DFT results

AlGaTe₅ [I4̄, tetragonal] was studied in GGA-PBEsol, where its mean electronic dielectric constant ε∞ equals 15.51 and its n∞ (orientational average) equals 3.938. Mg₃CdSeTe₃ [Amm2, orthorhombic] was studied in GGA-PBEsol (remark: doubtful), where its mean electronic dielectric constant ε∞ equals 6.104 and its n∞ (orientational average) equals 2.471. Within GGA-PBEsol, LaScGeO₅ [C2/c, monoclinic] is found to have a mean electronic dielectric constant ε∞ of 4.222 and a n∞ (orientational average) of 2.055. RbKGeF6 [P3m1] was studied in GGA-PBEsol, where its mean electronic dielectric constant ε∞ equals 2.125, its n∞ (orientational average) equals 1.458 and its birefringence n∥ − n⊥ relative to the optic axis equals -0.016. MgZn₃Ga₂P₂N₈ [P1, triclinic] was studied in r2SCAN+D3(BJ)-ATM, where its mean electronic dielectric constant ε∞ equals 4.875 and its n∞ (orientational average) equals 2.208. Th2NAsO [P2/m] was studied in GGA-PBEsol (remark: doubtful), where its mean electronic dielectric constant ε∞ equals 10.12 and its n∞ (orientational average) equals 3.180. Within GGA-PBEsol, Li₂SiTeSe₂ [Cmc2₁, orthorhombic] is found to have a mean electronic dielectric constant ε∞ of 5.816 and a n∞ (orientational average) of 2.412. Within GGA-PBEsol, SrCaAg2O4 [P-1] (remark: doubtful) is found to have a mean electronic dielectric constant ε∞ of 14.93 and a n∞ (orientational average) of 3.864.